First-principles data

Task: estimate the DFT-HSE06 result for aluminum-site tin in ordered Ga<sub>0.875</sub>Al<sub>0.125</sub>As [No. 216] (atomically ordered alloy, each species in equilibrium with its pure elemental phase) (remark: not checked against measurements).
Answer: defect formation enthalpy with the Fermi energy at midgap 1.31 eV, most stable charge state with the Fermi level at midgap 1 e and defect formation energy of the +1 charge state for E<sub>F</sub> at the valence band edge 0.56 eV

Task: estimate the rev-vdW-DF2 with HSE06 band edges result for indium-site platinum in ordered In<sub>0.75</sub>Al<sub>0.25</sub>As [No. 215] (atomically ordered alloy, each species in equilibrium with its pure elemental phase) (remark: not checked against measurements).
Answer: defect formation enthalpy with the Fermi energy at midgap 1.41 eV and most stable charge state with the Fermi level at midgap 0.00 e